- a-InGaZnO4 at a low density of 4.75 g/cm³, pristine: r²SCAN with semicore states (remark: such values missed their lab check; a learned potential made the glass) mean size of the quadrupole coupling C_Q of ¹⁷O (mean over 8 quenched samples) 4.28 MHz, mean size of the quadrupole coupling C_Q of ¹⁷O (lowest of 8 quenched samples) 3.96 MHz, mean size of the quadrupole coupling C_Q of ¹⁷O (highest of 8 quenched samples) 4.45 MHz, scatter (1σ) of the mean size of the quadrupole coupling C_Q of ¹⁷O (over 8 quenched samples) 0.15 MHz, mean size of the quadrupole coupling C_Q of ⁶⁷Zn (mean over 8 quenched samples) 28.7 MHz, mean size of the quadrupole coupling C_Q of ⁶⁷Zn (lowest of 8 quenched samples) 24.9 MHz
- amorphous In-Ga-Zn-O (In:Ga:Zn = 3:1:2), pristine: HSE06 on r²SCAN geometries (remark: such values missed their lab check; a learned potential made the glass) mean size of the quadrupole coupling C_Q of ¹⁷O (mean over 7 quenched samples) 3.38 MHz, mean size of the quadrupole coupling C_Q of ¹⁷O (lowest of 7 quenched samples) 3.09 MHz, mean size of the quadrupole coupling C_Q of ¹⁷O (highest of 7 quenched samples) 3.65 MHz, scatter (1σ) of the mean size of the quadrupole coupling C_Q of ¹⁷O (over 7 quenched samples) 0.19 MHz, mean size of the quadrupole coupling C_Q of ⁶⁷Zn (mean over 7 quenched samples) 20.8 MHz, mean size of the quadrupole coupling C_Q of ⁶⁷Zn (lowest of 7 quenched samples) 18.6 MHz